DFT results

Calculations on an O monovacancy (VO) in Cd₄OS₃ in No. 31 with DFT-HSE06 (remark: further charges may be stable) yield a trap level E_t − E_v (0/2+) of 1.04 eV and a trap depth E_c − E_t (0/2+) of 0.73 eV.
With DFT-HSE06, we obtain for an Al dopant on a Zn site (AlZn) in ZnBe₃Te₄ in No. 215 a trap level E_t − E_v (-/+) of 2.46 eV and a trap depth E_c − E_t (-/+) of 0.25 eV.
Calculations on the Ga-N pair (GaAl–NO) in alpha-Al₂O₃ with DFT-HSE06 (remark: Ga_Al–N_O(+4) may not be converged) yield a trap level E_t − E_v (3+/4+) of 0.27 eV and a trap depth E_c − E_t (3+/4+) of 7.84 eV.
With DFT-HSE06, we obtain for a Cl dopant on an O site (ClO) in γ-Ca₂SiO₄ in No. 62 (8d: 0.16, 0.56, 0.3) a trap level E_t − E_v (-/+) of 4.95 eV and a trap depth E_c − E_t (-/+) of 0.99 eV.
With DFT-HSE06, we obtain for a Cd antisite on the Ag site (CdAg) in AgCuCdSiTe₄ in No. 82 a trap level E_t − E_v (0/+) of 1.15 eV and a trap depth E_c − E_t (0/+) of 0.01 eV.
Calculations on a P dopant on a S site (PS) in GaS in No. 166 with r²SCAN+rVV10 with HSE06 band edges yield a trap level E_t − E_v (-/0) of 0.39 eV and a trap depth E_c − E_t (-/0) of 2.03 eV.
With DFT-HSE06, we obtain for interstitial Nb in sulvanite Cu3NbTe4 in P-43m a trap level E_t − E_v (+/2+) of 0.22 eV, a trap depth E_c − E_t (+/2+) of 1.30 eV, a trap level E_t − E_v (0/+) of 1.07 eV, a trap depth E_c − E_t (0/+) of 0.45 eV, a trap level E_t − E_v (-/0) of 1.39 eV and a trap depth E_c − E_t (-/0) of 0.13 eV.
With r²SCAN with HSE06 band edges, we obtain for a Mg dopant on a Cu site (MgCu) in hexagonal delafossite YCuO₂ a trap level E_t − E_v (0/+) of 2.51 eV, a trap depth E_c − E_t (0/+) of 1.44 eV, a trap level E_t − E_v (-/0) of 2.60 eV, a trap depth E_c − E_t (-/0) of 1.35 eV, a trap level E_t − E_v (3-/-) of 3.43 eV and a trap depth E_c − E_t (3-/-) of 0.52 eV.